Computed values

formula & case & functional & remark & result \\
\hline
Si$_{2}$Cl$_{6}$(ads) → SiCl$_{2}$SiCl$_{3}$(ads) + Cl(ads) on NbSi$_{2}$(10-12) (Si termination, I precoverage 5.2 nm⁻²) & A = 1.53 nm² & RPBE//rev-vdW-DF2 & DFT didn't follow the whole path & energy of the transition state relative to the gas-phase reactant 2.44 eV \\
bond-breaking step BH$_{3}$* → BH$_{2}$* + hydrogen adatom on molybdenum (321) with a preadsorbed (CH$_{3}$)$_{3}$CN density of 3.0 nm⁻² & A = 1.67 nm² & r²SCAN+rVV10//rev-vdW-DF2 & the same calculation in rev-vdW-DF2 missed its lab check on clean surfaces' barriers; the layer has a lower arrangement that the search missed; counts from the reactant's rearranged layer; the search may have missed a lower arrangement of the layer; any barrier to entering the layer is left out & energy of the transition state relative to the gas-phase reactant -3.35 eV \\
hydrogen loss from adsorbed CH$_{3}$CH$_{2}$OH (CH$_{3}$CH$_{2}$OH* → CH$_{3}$CH$_{2}$O* + H*) on the Ru(0001) slab carrying 1.9 preadsorbed C5H4Me groups per nm² & A = 1.59 nm² & rev-vdW-DF2 & this method missed its lab check on clean surfaces' barriers; any barrier to entering the layer is left out & energy of the transition state relative to the gas-phase reactant -0.22 eV \\
HCl(ads) → Cl(ads) + H(ads) on Al$_{3}$Ta(110) (Al termination) with 8.6 Cl nm⁻² preadsorbed & A = 1.4 nm² & rev-vdW-DF2 & this method missed its lab check on clean surfaces' barriers; the layer has a lower arrangement that the search missed; the surface itself rearranges; may include a further rebuilding of the surface & energy of the transition state relative to the gas-phase reactant 0.46 eV; energy of the transition state less that on the clean surface, both relative to the gas 0.59 eV \\
the reaction RhCp(CO)2* → Rh(cyclo[CCHCHCHCH])(CO)2* + H* on Rh(211) precovered with 11.2 H per nm² & 1.78 nm² cell & r²SCAN+rVV10//rev-vdW-DF2 & the same calculation in rev-vdW-DF2 missed its lab check on clean surfaces' barriers; the barrier may be too low, as DFT didn't follow the whole path; DFT didn't follow the whole path; the saddle is mainly another motion than the bond's breaking; the slab's lower magnetic state isn't used & energy of the transition state relative to the gas-phase reactant -3.48 eV \\
reaction IrCp(CO)2* → Ir(cyclo[CCHCHCHCH])(CO)2* + H* on Ir(100) & - & optB88-vdW//rev-vdW-DF2 & the same calculation in rev-vdW-DF2 missed its lab check; it probably has a faster way to split & energy of the transition state relative to the gas-phase reactant -3.76 eV \\
SiHCl$_{3}$(ads) → SiHCl$_{2}$(ads) + Cl(ads) on Mo$_{3}$Si(110) (Si termination, I precoverage 5.9 nm⁻²) & A = 1.35 nm² & RPBE//rev-vdW-DF2 & the layer rearranges into a higher form than its reference, and a lower one may exist; only an estimate, as no saddle converged & energy of the transition state relative to the gas-phase reactant 3.45 eV \\
reaction Mo(C6H6)2* → Mo(cyclo[CCHCHCHCHCH])(C6H6)* + H* on Si-terminated tetragonal MoSi2(112) precovered with 19.4 Mo per nm² & A = 1.65 nm² & rev-vdW-DF2 & this method missed its lab check on clean surfaces' barriers; the barrier may be far too high, as the path may not begin at the reactant's lowest pose; the surface itself rearranges & energy of the transition state relative to the gas-phase reactant -4.98 eV \\